Simulation summary

Crystal	Space group	System	Method	Remark	Result
ordered Rb1.5K0.5S	P-4m2	-	WC	-	m_e* 0.33 m_e
La2TeS	P63/mmc	-	DFT-PBEsol	doubtful	ρ_ph(300 K) in the ab plane 25.78 μΩ-cm; phonon-induced electrical resistivity in the c direction at 300 K 112.7 μΩ-cm; λ_e-ph 0.129; mean free path l_e of conduction electrons at 300 K 14.88 nm
Ag4Si	Cmmm	-	DFT-r2SCAN	-	mass density 8.550 g/cc; average nearest-neighbor distance 2.587 Å; lattice parameter along the a axis 4.300 Å; b lattice parameter 9.584 Å; c-axis lattice parameter 4.331 Å; average distance from the Ag site to its 2 nearest neighbors 2.587 Å
CsFH2KNa	I4mm	-	mTASK	-	computed energy band gap 6.94 eV
Co4Ga6NiPt	I4/mmm	10 GPa	r2SCAN+SOC	-	N(E) within ~0.4 eV of E_F 0.353 states/eV per atom
CsPbRbS4Zn2	Cm	-	PET-OMAD-S (machine-learned potential)	-	Voigt–Reuss–Hill shear modulus 16.72 GPa; Young's modulus E in the Hill approximation 42.08 GPa; largest normal-mode wavenumber at the simulation cell's Brillouin-zone center 316.6 cm-1; Poisson's ratio (Hill) 0.259; speed of sound (longitudinal, polycrystalline) 3.260 km s⁻¹; transverse elastic wave velocity in the polycrystal 1.861 km s⁻¹
EuGe2-type CaSi2	P-3m1	-	r2SCAN-L	-	N(E) within ~0.4 eV of E_F 0.158 states/eV per atom
LaPd4Zn	Cmmm	-	DFT-r2SCAN	-	maximum distance from Zn to its first-shell neighbors 2.644 Å
AgCd2GaTe4	I-42m	-	DFT-HSE06	-	heat of formation -0.50 eV/atom
B2 PdCu	Pm-3m	-	DFT-PBEsol	without LO-TO splitting	highest optical phonon frequency at Γ 223 cm-1
Ba3S6Ti2	I4/mmm	(001) plane strained biaxially by +0.5%	DFT-PBEsol	-	magnetic moment 0.03 μB/atom
Li2HfCl6	R-3	-3% uniaxial strain along [11-20]	DFT (LDA)	-	atomic volume 20.2 Å^3/atom